Simulation summary

hexagonal LaCoNi intermetallic (#187), neutral nickel-on-cobalt antisite defect, 24-atom supercell, referenced to the pure elements by MACE-MPA-0 (machine-learned potential) -> formation energy -0.53 eV
trigonal NiCu₅ intermetallic (#164), (10-10) face, 8.7 Å thick layer by HISS (remark: doubtful: it includes the strain energy of another functional's geometry) -> surface energy 1.37 J/m²